Simulation summary

Hf3CSb (space group Cmcm) / PBEsol / lowest zone-center optical phonon frequency (negative if imaginary): 85.57 cm^-1
Cs2InCrI6 (space group Fm-3m), (110) face, 12.5 Å thick film / HSE06 (remark: not the ground state) / mean nearest-neighbour (NN) spacing: 3.056 Å / slab thickness between the outermost nuclei: 12.27 Å / shortest interatomic contact: 2.695 Å
La2PdNi3As4 (space group P-4m2), neutral missing lanthanum atom, supercell size: 30 atoms / HISS / mean density of states in a window of roughly ±0.4 eV centred on E_F: 0.394 states/eV per atom
lithia (space group Pnma), (010) face, 6.2 Å thick film / PBEsol+D3 (remark: doubtful: it includes the strain energy of another functional's geometry) / surface energy σ: 1.37 J m-2
SnPt4Se10 (space group P-3m1) / HSE06+D3(BJ) / mean density of states in a window of roughly ±0.4 eV centred on E_F: 0.087 states/eV per atom
TiPt7 (space group C2/m), Sc substituting for Ti, 1 in 4 / HISS / mean density of states in a window of roughly ±0.4 eV centred on E_F: 0.566 states/eV per atom
Mg2Cd4S5Se (space group Cm), manganese substituting for cadmium (site 2 of 4), 1 out of 12 / LDA / theoretical max. energy gap near E_F: 1.072 eV / theoretical HOMO-LUMO gap: 1.072 eV
Y3ZrAs4 (space group Cmmm), phosphorus substituting for arsenic (next to 4 Y and 2 Zr), 1 out of 16 / HSE06 / mean density of states in a window of roughly ±0.4 eV centred on E_F: 0.211 states/eV per atom